crystal & system & functional & remark & infrared intensity gained (per cell, as that of one line of the same height) [km/mol] \\
\hline
(101)-oriented alpha-cristobalite SiO$_2$ with 4.9 Q3 Si-OH surface sites per nm² & gain peak (mostly the O-H stretch of hydrogen-bonded OH bonded to Si) in the infrared difference spectrum (after less before, reacting groups only, field normal to the surface, 20 cm-1 line width) of the step O-SiMe3* + WF6 → O-WF5* + SiMe3F (earlier: SiMe3(NMe2) binds at O-H and loses NMe2 as HNMe2), 1.6 nm² supercell & r2SCAN+rVV10 & not checked against measurements; the product may have lower forms & 20 \\
otherwise H-terminated Si(110) & gain peak (mostly the symmetric Ge-H stretch of GeH3 bonded to Ge) in the infrared difference spectrum (after less before, reacting groups only, field normal to the surface, 20 cm-1 line width) of the step GeH4(g) → GeH3* + H* (at two bonded surface atoms (bare Ge and bare Ge)), 1.3 nm² supercell & r2SCAN+rVV10 & not checked against measurements; the product may have lower forms & 42 \\
clean Ru(0001) & gain peak (mostly the antisymmetric deformation of CH3 bonded to N) in the infrared difference spectrum (after less before, reacting groups only, field normal to the surface, 20 cm-1 line width) of the step Ti(NMe2)4 → Ti(NMe2)3* + NMe2*, 1.0 nm² supercell & r2SCAN+rVV10 & not checked against measurements; the product may have lower forms & 5.0 \\
fully passivated Ge(100)-2×1 with one SH on each dimer atom along one side of the row and one H on each along the other & gain peak (mostly the rock of CH3 bonded to N; the highest in wavenumber of 3 such) in the infrared difference spectrum (after less before, reacting groups only, field normal to the surface, 20 cm-1 line width) of the step S-H* + Hf(NMe2)4 → S-Hf(NMe2)3* + HNMe2, 1.3 nm² supercell & r2SCAN+rVV10 & not checked against measurements; the product may have lower forms & 15 \\